Calculated properties

Vac_{Zn} in zinc oxide (charge -1, spin 1/2, about Cs symmetry, nucleus: Zn with 4 O at 1.89 to 2.02 Å, 5.18 Å from the atom with the most spin, mean of 2 alike) was studied in HSE06 hybrid DFT (remark: the isotropic part lacks core polarization), where its isotropic ⁶⁷Zn hyperfine coupling a equals -0.95 MHz and its axial ⁶⁷Zn hyperfine coupling b (A∥ = a + 2b) equals 0.14 MHz.